Relaxed structures from a DFT study of RuO4 adsorbed on Ru/Si-terminated CsCl-type RuSi(110) precovered with 6.2 Cl per nm²

They can include metastable forms and reference structures, such as a clean host or a free molecule. Learned potentials proposed many of the starting structures, and made any amorphous part.

A slab (Cl6O4Ru33Si32), relaxed in rev-vdW-DF2 with the first 32 atoms held:
75
Lattice="10.1525 0 0 -3.3842 9.5719 0 0 0 22.5" pbc="T T F"
Ru 0.846 1.196 6
Si 3.384 1.196 6
Ru 5.922 1.196 6
Si 8.46 1.196 6
Si 0 3.59 6
Ru 2.538 3.59 6
Si 5.076 3.59 6
Ru 7.614 3.59 6
Ru -0.846 5.982 6
Si 1.692 5.982 6
Ru 4.23 5.982 6
Si 6.768 5.982 6
Si -1.692 8.375 6
Ru 0.846 8.375 6
Si 3.384 8.375 6
Ru 5.922 8.375 6
Si 0 0 8.072
Ru 2.538 0 8.072
Si 5.076 0 8.072
Ru 7.614 0 8.072
Ru -0.846 2.393 8.072
Si 1.692 2.393 8.072
Ru 4.23 2.393 8.072
Si 6.768 2.393 8.072
Si -1.692 4.786 8.072
Ru 0.846 4.786 8.072
Si 3.384 4.786 8.072
Ru 5.922 4.786 8.072
Ru -2.538 7.179 8.072
Si 0 7.179 8.072
Ru 2.538 7.179 8.072
Si 5.076 7.179 8.072
Ru -0.863 5.989 10.013
Ru 0.846 1.151 10.099
Si 3.38 1.186 10.138
Ru 5.827 1.246 10.095
Si 8.591 1.476 10.129
Ru 2.511 3.572 10.121
Ru 7.631 3.638 10.071
Ru 4.226 5.943 10.101
Si 3.231 8.18 10.069
Ru 0.836 8.381 10.061
Si 0.017 3.639 10.168
Si 5.116 3.552 10.217
Si 6.809 5.947 10.166
Si 1.629 6.03 10.205
Si -1.637 8.314 10.193
Ru 6.032 8.255 10.241
Ru 7.603 0.017 11.547
Ru 0.754 4.888 12.079
Si 3.316 4.886 12.121
Ru -0.664 2.44 12.232
Si 1.699 2.375 12.194
Ru 4.161 2.44 12.185
Ru 5.932 4.724 12.204
Ru -2.361 7.032 12.214
Ru 2.598 7.253 12.169
Ru -0.787 9.55 12.155
Si 5.39 7.014 12.335
Si -3.154 9.384 12.3
Si 5.012 0.22 12.373
Si 8.384 4.632 12.363
Si 0.129 7.21 12.815
O 9.542 0.605 13.486
Si 5.985 2.695 13.624
O 4.372 7.434 13.56
O 2.204 8.887 13.663
Ru 4.145 9.509 13.762
Cl 2.655 3.315 14.164
Cl -1.019 3.753 14.315
O 6.978 1.717 14.423
Cl 2.601 0.226 14.527
Cl 7.322 7.225 14.561
Cl 5.709 4.447 14.807
Cl 0.529 6.726 14.823

A slab (Cl6O4Ru33Si32), relaxed in rev-vdW-DF2 with the first 32 atoms held:
75
Lattice="10.1525 0 0 -3.3842 9.5719 0 0 0 22.5" pbc="T T F"
Ru 0.846 1.196 6
Si 3.384 1.196 6
Ru 5.922 1.196 6
Si 8.46 1.196 6
Si 0 3.59 6
Ru 2.538 3.59 6
Si 5.076 3.59 6
Ru 7.614 3.59 6
Ru -0.846 5.982 6
Si 1.692 5.982 6
Ru 4.23 5.982 6
Si 6.768 5.982 6
Si -1.692 8.375 6
Ru 0.846 8.375 6
Si 3.384 8.375 6
Ru 5.922 8.375 6
Si 0 0 8.072
Ru 2.538 0 8.072
Si 5.076 0 8.072
Ru 7.614 0 8.072
Ru -0.846 2.393 8.072
Si 1.692 2.393 8.072
Ru 4.23 2.393 8.072
Si 6.768 2.393 8.072
Si -1.692 4.786 8.072
Ru 0.846 4.786 8.072
Si 3.384 4.786 8.072
Ru 5.922 4.786 8.072
Ru -2.538 7.179 8.072
Si 0 7.179 8.072
Ru 2.538 7.179 8.072
Si 5.076 7.179 8.072
Ru -0.876 6.005 10.022
Ru 0.872 1.169 10.111
Ru 5.825 1.272 10.095
Si -0.006 3.619 10.145
Ru 2.57 3.562 10.129
Ru 7.639 3.624 10.072
Si 1.659 5.975 10.149
Ru 4.262 5.962 10.109
Si 6.806 5.974 10.149
Si -1.671 8.342 10.149
Ru 0.822 8.344 10.072
Si 3.432 1.163 10.211
Si 8.643 1.405 10.155
Si 5.123 3.561 10.214
Si 3.247 8.126 10.155
Ru 5.947 8.356 10.235
Ru 7.365 0.169 11.58
Ru 0.74 4.855 12.007
Si 1.682 2.395 12.15
Si 3.377 4.79 12.146
Ru -0.676 2.429 12.234
Ru 5.95 4.75 12.191
Ru 2.558 6.993 12.235
Ru -2.391 7.075 12.183
Ru -0.799 9.558 12.19
Ru 4.169 2.436 12.275
Si 8.405 4.653 12.323
Si 5.329 7.051 12.259
Si 0.108 7.271 12.322
Si -3.175 9.378 12.259
O 9.549 0.572 13.473
O 4.343 7.574 13.47
Si 4.472 0.498 13.611
Si 6.089 2.808 13.621
Ru 7.522 0.081 13.795
Cl 2.697 3.454 14.211
Cl -0.911 3.91 14.291
Cl 1.086 6.735 14.291
O 7.181 1.932 14.402
O 2.281 9.338 14.392
Cl 7.552 7.22 14.56
Cl 2.707 0.235 14.8
Cl 5.737 4.556 14.812

A slab (Cl6O4Ru33Si32), relaxed in rev-vdW-DF2 with the first 32 atoms held:
75
Lattice="10.1525 0 0 -3.3842 9.5719 0 0 0 22.5" pbc="T T F"
Ru 0.846 1.196 6
Si 3.384 1.196 6
Ru 5.922 1.196 6
Si 8.46 1.196 6
Si 0 3.59 6
Ru 2.538 3.59 6
Si 5.076 3.59 6
Ru 7.614 3.59 6
Ru -0.846 5.982 6
Si 1.692 5.982 6
Ru 4.23 5.982 6
Si 6.768 5.982 6
Si -1.692 8.375 6
Ru 0.846 8.375 6
Si 3.384 8.375 6
Ru 5.922 8.375 6
Si 0 0 8.072
Ru 2.538 0 8.072
Si 5.076 0 8.072
Ru 7.614 0 8.072
Ru -0.846 2.393 8.072
Si 1.692 2.393 8.072
Ru 4.23 2.393 8.072
Si 6.768 2.393 8.072
Si -1.692 4.786 8.072
Ru 0.846 4.786 8.072
Si 3.384 4.786 8.072
Ru 5.922 4.786 8.072
Ru -2.538 7.179 8.072
Si 0 7.179 8.072
Ru 2.538 7.179 8.072
Si 5.076 7.179 8.072
Ru 4.175 5.971 10.042
Ru 0.852 1.176 10.104
Ru 5.931 1.152 10.107
Ru 2.519 3.59 10.069
Ru 7.59 3.601 10.091
Ru -0.823 5.905 10.064
Si -1.614 8.301 10.149
Ru 0.837 8.398 10.052
Ru 5.918 8.386 10.075
Si 3.355 1.229 10.205
Si 8.416 1.188 10.17
Si 5.067 3.604 10.153
Si 1.64 5.975 10.215
Si 6.719 6.022 10.163
Si 3.365 8.299 10.231
Si 0.024 3.528 10.33
Si -3.324 9.485 11.918
Ru 4.301 2.389 12.12
Si 6.659 2.513 12.116
Si 3.403 4.806 12.103
Ru 5.854 4.931 12.087
Ru 9.044 2.365 12.202
Si -1.583 4.778 12.169
Ru -2.304 7.076 12.155
Ru 2.331 7.137 12.187
Ru 4.205 9.429 12.224
Ru -0.74 9.543 12.214
Si 1.735 9.503 12.263
Ru 0.961 4.518 12.355
Si 0.024 7.107 13.122
Si 5.068 7.096 13.075
O 9.388 0.483 13.321
O 1.952 1.134 13.742
Si 1.584 2.764 13.879
O 6.524 7.357 13.958
Ru -2.448 8.984 13.968
O -0.427 8.409 14.1
Cl 7.059 4.131 14.222
Cl 6.19 0.421 14.283
Cl 3.65 3.112 14.613
Cl 0.32 5.547 14.633
Cl 3.493 6.791 14.572
Cl 0.488 2.577 15.667

A slab (Cl6O4Ru33Si32), relaxed in rev-vdW-DF2 with the first 32 atoms held:
75
Lattice="10.1525 0 0 -3.3842 9.5719 0 0 0 22.5" pbc="T T F"
Ru 0.846 1.196 6
Si 3.384 1.196 6
Ru 5.922 1.196 6
Si 8.46 1.196 6
Si 0 3.59 6
Ru 2.538 3.59 6
Si 5.076 3.59 6
Ru 7.614 3.59 6
Ru -0.846 5.982 6
Si 1.692 5.982 6
Ru 4.23 5.982 6
Si 6.768 5.982 6
Si -1.692 8.375 6
Ru 0.846 8.375 6
Si 3.384 8.375 6
Ru 5.922 8.375 6
Si 0 0 8.072
Ru 2.538 0 8.072
Si 5.076 0 8.072
Ru 7.614 0 8.072
Ru -0.846 2.393 8.072
Si 1.692 2.393 8.072
Ru 4.23 2.393 8.072
Si 6.768 2.393 8.072
Si -1.692 4.786 8.072
Ru 0.846 4.786 8.072
Si 3.384 4.786 8.072
Ru 5.922 4.786 8.072
Ru -2.538 7.179 8.072
Si 0 7.179 8.072
Ru 2.538 7.179 8.072
Si 5.076 7.179 8.072
Ru 7.617 3.568 10.006
Ru -0.834 6.043 10.039
Ru 5.904 8.361 10.044
Ru 0.873 1.207 10.063
Ru 5.936 1.204 10.113
Ru 2.538 3.585 10.071
Ru 4.235 5.983 10.063
Si 8.477 1.142 10.178
Si 3.436 1.173 10.197
Si -0.055 3.619 10.17
Si 6.819 5.973 10.218
Ru 0.862 8.39 10.153
Si 3.37 8.354 10.199
Si 5.083 3.637 10.294
Si 1.717 5.934 10.254
Si -1.768 8.425 10.262
Si 1.834 2.36 11.939
Ru 9.292 2.364 12.092
Si 5.017 7.078 12.099
Si -0.17 7.164 12.099
Ru 2.557 0.033 12.244
Ru 4.303 2.387 12.208
Si 6.844 2.432 12.187
Ru 6.17 4.766 12.16
Ru 0.592 4.895 12.224
Ru 2.539 7.089 12.235
Ru 7.467 7.361 12.219
Ru 4.189 9.532 12.158
Si 1.669 9.518 12.268
Si 6.615 9.558 12.992
Si 8.429 4.602 13.156
O 2.995 3.34 13.72
Si 2.777 5.067 13.699
O 1.097 0.75 13.812
Ru 0.919 2.9 13.93
O 8.94 3.205 14.037
Cl 5.884 1.979 14.214
O 1.143 4.81 14.284
Cl 0.381 9.204 14.318
Cl 4.992 5.138 14.358
Cl -1.976 6.369 14.539
Cl 5.126 9.374 14.605
Cl 2.638 7.086 14.729

A slab (Cl6O4Ru33Si32), relaxed in rev-vdW-DF2 with the first 32 atoms held:
75
Lattice="10.1525 0 0 -3.3842 9.5719 0 0 0 22.5" pbc="T T F"
Ru 0.846 1.196 6
Si 3.384 1.196 6
Ru 5.922 1.196 6
Si 8.46 1.196 6
Si 0 3.59 6
Ru 2.538 3.59 6
Si 5.076 3.59 6
Ru 7.614 3.59 6
Ru -0.846 5.982 6
Si 1.692 5.982 6
Ru 4.23 5.982 6
Si 6.768 5.982 6
Si -1.692 8.375 6
Ru 0.846 8.375 6
Si 3.384 8.375 6
Ru 5.922 8.375 6
Si 0 0 8.072
Ru 2.538 0 8.072
Si 5.076 0 8.072
Ru 7.614 0 8.072
Ru -0.846 2.393 8.072
Si 1.692 2.393 8.072
Ru 4.23 2.393 8.072
Si 6.768 2.393 8.072
Si -1.692 4.786 8.072
Ru 0.846 4.786 8.072
Si 3.384 4.786 8.072
Ru 5.922 4.786 8.072
Ru -2.538 7.179 8.072
Si 0 7.179 8.072
Ru 2.538 7.179 8.072
Si 5.076 7.179 8.072
Ru -0.854 5.981 10.002
Ru 0.835 1.196 10.106
Si 3.373 1.186 10.096
Ru 5.821 1.24 10.074
Si 8.602 1.503 10.137
Ru 2.522 3.604 10.106
Ru 7.621 3.641 10.064
Si 3.23 8.14 10.119
Ru 0.851 8.36 10.063
Si 5.12 3.544 10.214
Si 0.004 3.667 10.2
Ru 4.226 5.932 10.162
Si 6.827 5.947 10.162
Si 1.638 6.016 10.184
Si -1.635 8.298 10.179
Ru 6.041 8.258 10.243
Ru 7.615 0.042 11.511
Si 1.663 2.425 12.13
Ru 0.781 4.974 12.1
Ru -0.766 9.537 12.073
Si 5.044 0.128 12.235
Ru 4.111 2.365 12.19
Ru 5.962 4.681 12.212
Ru -2.341 7.019 12.207
Ru 2.552 7.199 12.249
Ru -0.675 2.464 12.257
Si 3.381 4.749 12.257
Si 5.416 6.971 12.294
Si -3.144 9.369 12.257
Si 8.433 4.64 12.429
Si 0.082 7.316 12.905
O 9.594 0.613 13.46
O 4.36 7.433 13.472
Si 5.995 2.693 13.598
O 2.23 8.895 13.601
Ru 4.176 9.517 13.724
Cl 2.705 1.503 14.157
Cl 2.417 4.891 14.249
O 6.957 1.695 14.408
Cl -1.051 3.759 14.399
Cl 7.197 7.399 14.533
Cl 5.697 4.421 14.828
Cl 0.246 7.265 14.991

A slab (Cl6Ru32Si32), relaxed in rev-vdW-DF2 with the first 32 atoms held:
70
Lattice="10.1525 0 0 -3.3842 9.5719 0 0 0 22.5" pbc="T T F"
Ru 0.846 1.196 6
Si 3.384 1.196 6
Ru 5.922 1.196 6
Si 8.46 1.196 6
Si 0 3.59 6
Ru 2.538 3.59 6
Si 5.076 3.59 6
Ru 7.614 3.59 6
Ru -0.846 5.982 6
Si 1.692 5.982 6
Ru 4.23 5.982 6
Si 6.768 5.982 6
Si -1.692 8.375 6
Ru 0.846 8.375 6
Si 3.384 8.375 6
Ru 5.922 8.375 6
Si 0 0 8.072
Ru 2.538 0 8.072
Si 5.076 0 8.072
Ru 7.614 0 8.072
Ru -0.846 2.393 8.072
Si 1.692 2.393 8.072
Ru 4.23 2.393 8.072
Si 6.768 2.393 8.072
Si -1.692 4.786 8.072
Ru 0.846 4.786 8.072
Si 3.384 4.786 8.072
Ru 5.922 4.786 8.072
Ru -2.538 7.179 8.072
Si 0 7.179 8.072
Ru 2.538 7.179 8.072
Si 5.076 7.179 8.072
Ru 5.894 1.158 10.043
Ru 7.624 3.582 10.001
Ru 0.878 1.161 10.088
Ru 2.512 3.578 10.05
Ru -0.831 6.006 10.052
Ru 4.221 6.011 10.07
Ru 0.824 8.377 10.118
Ru 5.942 8.369 10.109
Si 3.398 1.214 10.23
Si 8.447 1.223 10.184
Si -0.036 3.586 10.151
Si 5.071 3.598 10.216
Si 1.735 5.981 10.242
Si 6.808 5.952 10.185
Si -1.7 8.376 10.226
Si 3.389 8.399 10.192
Ru 7.61 0.099 12.137
Ru -0.807 2.406 12.107
Ru 4.336 2.417 12.149
Si 1.75 2.518 12.146
Ru 6.061 4.682 12.088
Si 5.041 7.091 12.107
Si -0.043 7.196 12.142
Ru 2.532 0.032 12.237
Si 5.135 0.149 12.233
Ru 0.739 4.847 12.151
Ru 7.564 7.153 12.162
Ru 2.517 7.281 12.224
Si -3.367 9.543 12.321
Si -1.685 4.785 12.615
Si 6.863 2.385 12.799
Si 2.411 5.291 13.624
Cl 4.202 4.114 14.098
Cl 5.66 9.528 14.29
Cl 7.977 6.071 14.46
Cl 2.635 0.058 14.594
Cl 6.935 2.497 14.925
Cl 2.61 6.981 14.92
